MgHg4Se5 (I-4m2)
functional: GGA-PBEsol
density ρ: 7.138 g/cm^3
⟨d$_{NN}$⟩: 2.634 Å
cell parameter a: 4.335 Å
lattice parameter c: 30.24 Å
⟨d⟩ from the Se site to its 4 NNs: 2.643 Å

Na$_{2}$SiO$_{3}$ (sodium metasilicate) (Cmc2$_{1}$, No. 36), (010) plane strained biaxially by +1%
functional: WC
strain energy: 0.869 meV per atom
average of the two in-plane principal stresses (tension taken as positive): 1.060 GPa

IrNi$_{5}$Cu$_{2}$Al$_{8}$ (Cmmm, No. 65), under uniaxial strain of +2.4% in the [100] direction
functional: GGA-PBEsol
longest Ni–neighbour distance in the first coordination sphere: 2.523 Å
mean lateral strain ε$_{lat}$: -1.036 %

Ta$_{4}$WVC$_{6}$ (P3m1, No. 156), -3.6% (0001) biaxial strain, out-of-plane dimension fixed
functional: GGA-PBE
⟨d$_{NN}$⟩: 2.142 Å
min. V–1NN distance: 2.081 Å
longest V–neighbour distance in the first coordination sphere: 2.086 Å

HfGe$_{3}$O$_{8}$ (Cmmm, No. 65)
functional: SevenNet-0 (machine-learned potential)
average volume per atom: 10.5 Å³/atom

As$_{2}$AlB$_{3}$N$_{6}$ (P3m1, No. 156)
functional: GFN1-xTB (tight binding)
electronic DOS in a window of about ±0.4 eV centered on the Fermi energy: 0.238 states/eV per atom

NbTi$_{3}$Si$_{2}$Ge$_{2}$ (Pmmm, No. 47), under uniaxial strain of -2% in the [001] direction
functional: GGA-PBEsol
electronic DOS in a window of about ±0.2 eV centered on the Fermi energy: 0.598 states/eV per atom
strain energy: 2.485 meV per atom
uniaxial stress (+ tensile, − compressive): -2.653 GPa

Zr2Se3Te (Cm)
functional: DFT-LDA
average volume per atom: 25.2 Å³/atom